DFT results

Compound, Space group, System, Method, Remark, Result
rhombohedral BTe, No. 166, -, r2SCAN+D3(BJ), -, formation energy from the elements 0.1 eV atom⁻¹
trigonal AgIr₂Sn₂, No. 164, -, MACE-MPA-0 (machine-learned potential), without LO-TO splitting, ω_max(Γ) 162 cm⁻¹
PbZn3S4, P-43m, -, PBEsol, -, computed electronic band gap 0.6 eV
tetragonal lithium peroxide, No. 136, "ε = +1.6% along [100], all other strain components zero", PET-OMat-S (machine-learned potential), -, minimum optical phonon frequency ω_min at the Γ point (imaginary modes negative) 164.8 cm⁻¹